Simulation summary

r2SCAN gives In3Sc2Os (space group #123) a density of 7.806 g/cm³, a mean distance to the nearest neighbour of 2.969 Å, a lattice constant a of 3.194 Å, a lattice constant c of 13.03 Å and a mean distance from the In site to its 12 nearest neighbours of 3.325 Å.

r2SCAN predicts that Zr2Al (space group #139) has a density of 5.590 g/cm³, a mean distance to the nearest neighbour of 2.988 Å, a lattice constant a of 3.101 Å, a lattice constant c of 12.94 Å and a mean distance from the Zr site to its 8 nearest neighbours of 3.045 Å. Experimentally, Zr2Al (phase not stated) has a density of 5.654 g/cm³ (X-ray density).

r2SCAN predicts that NiCu2Ag2 (space group Cm) has a density of 9.842 g/cm³, a mean distance to the nearest neighbour of 2.583 Å, a lattice constant a of 8.375 Å, a lattice constant b of 3.798 Å, a lattice constant c of 5.871 Å and a β of the conventional cell of 133.5 °.

r2SCAN gives ordered Ba2Sn0.5Si0.5O4 (space group #6) a density of 5.263 g/cm³, a mean distance to the nearest neighbour of 2.038 Å, a lattice constant a of 5.977 Å, a lattice constant b of 6.123 Å, a lattice constant c of 7.579 Å and a β of the conventional cell of 110.4 °.

r2SCAN gives ZrNbV2N4 (space group Pmm2) a density of 7.167 g/cm³, a mean distance to the nearest neighbour of 2.116 Å, a lattice constant a of 2.942 Å, a lattice constant b of 5.363 Å, a lattice constant c of 5.023 Å and a mean distance from the V site to its 6 nearest neighbours of 2.108 Å.

r2SCAN gives Al2InBNP3 (space group #8) a density of 3.545 g/cm³, a mean distance to the nearest neighbour of 2.007 Å, a lattice constant a of 11.78 Å, a lattice constant b of 3.620 Å, a lattice constant c of 6.357 Å and a β of the conventional cell of 98.03 °.

r2SCAN predicts that Ga5P4Sb (space group I-4m2) has a density of 4.527 g/cm³, a mean distance to the nearest neighbour of 2.401 Å, a lattice constant a of 3.950 Å, a lattice constant c of 27.94 Å and a mean distance from the Ga site to its 4 nearest neighbours of 2.421 Å.

r2SCAN predicts that ZrTiPbO2 (space group Cmcm) has a density of 7.909 g/cm³, a mean distance to the nearest neighbour of 2.317 Å, a lattice constant a of 5.068 Å, a lattice constant b of 12.27 Å, a lattice constant c of 5.109 Å and a mean distance from Zr to its 4 nearest neighbours of 2.107 Å.

r2SCAN predicts that CsCaCO3F (space group #187) has a density of 3.701 g/cm³, a mean distance to the nearest neighbour of 1.842 Å, a lattice constant a of 5.216 Å, a lattice constant c of 4.799 Å and a mean distance from the Ca site to its 8 nearest neighbours of 2.563 Å.

HSE06 predicts that BaSn2S3 (space group #139) has a density of 4.696 g/cm³, a mean distance to the nearest neighbour of 2.838 Å, a lattice constant a of 4.284 Å, a lattice constant c of 18.15 Å and a mean distance from the Ba site to its 6 nearest neighbours of 3.084 Å. As measured, BaSn2S3 (β, orthorhombic) has a density of 5.055 g/cm³ (powder, calculated from X-ray cell).

r2SCAN predicts that Co2Ga3 (space group #164) has a density of 8.128 g/cm³, a mean distance to the nearest neighbour of 2.408 Å, a lattice constant a of 3.990 Å, a lattice constant c of 4.846 Å and a mean distance from the Ga site to its first shell of neighbours of 2.597 Å.

HSE06 predicts that GeO2 (space group Ima2) has a density of 2.930 g/cm³, a mean distance to the nearest neighbour of 1.733 Å, a lattice constant a of 10.84 Å, a lattice constant c of 5.165 Å and a mean distance from the Ge site to its 4 nearest neighbours of 1.739 Å. When GeO2 (rutile, P42/mnm) is measured, the density is 6.2777 g/cm³ (298 K, X-ray density).